aluminum nitride, W-for-Al substitution, charge 0, spin 3/2, about Cs symmetry, nucleus: Al with 4 N at 1.87 to 1.90 Å, 3.18 Å from the atom with the most spin, mean of 2 alike by DD-PBE0 on HSE06 geometries (remark: the ground state is unsure; the isotropic part lacks core polarization) -> isotropic ²⁷Al HFCC 12.4 MHz, ²⁷Al anisotropic hyperfine constant b (A∥ = a + 2b) 0.91 MHz
α-alumina, Ge-for-Al substitution paired with a Hf-for-Al substitution, charge +1, spin 1/2, about C3 symmetry, nucleus: Al with 6 O at 1.83 to 1.98 Å, 3.4 Å from the atom with the most spin, mean of 3 alike by r²SCAN on HSE06 geometries (remark: this charge is never the stable one; the isotropic part lacks core polarization) -> isotropic ²⁷Al HFCC 4.98 MHz, ²⁷Al anisotropic hyperfine constant b (A∥ = a + 2b) 0.69 MHz